Simulation summary

When Cs₂SnCl₅Br (I4mm, no. 107) is calculated with r²SCAN, the volume per atom is 32.9 Å³/atom.

We ran AM05 on MgScPtRh (F-43m) (remark: doubtful: it includes the strain energy of another functional's geometry) and found that its E_f is -0.91 eV per atom.

When Y₁₀BC (C2/m, no. 12) is calculated with SevenNet-l3i5 (machine-learned potential), the elastic Debye temperature θD is 207.7 K.

When ZrTiCl₅F (I4mm, no. 107) is calculated with PBEsol+DMFT (remark: not the ground state), the calculated band-gap energy is 1.25 eV.

When rhombohedral beta-CuCNS is calculated with GGA-PBEsol, the lowest zone-center optical phonon frequency (negative if imaginary) is 129.3 1/cm, the mean high-frequency relative permittivity is 4.996, the polarization-averaged long-wavelength refractive index is 2.235 and the linear birefringence (e-ray index minus o-ray index) is 0.581.

We ran vdW-DF-C09 on Pt₃Rh (Pm3̄m, no. 221) (at a pressure of 4 GPa) and found that its volume per atom is 14.6 Å³/atom.

We ran vdW-DF-C09 on CsAgO₂ (Pmmm, no. 47) (remark: doubtful: it relaxed to a cell whose proportions differ from the given one's by over 8%) and found that its volume per atom is 18.4 Å³/atom.

We ran revM06 on Rb₃CdH₅ (I4/mcm, no. 140) (+2.4% biaxial strain in (001), no Poisson relaxation) and found that its calculated minimum direct band gap is 5.723 eV.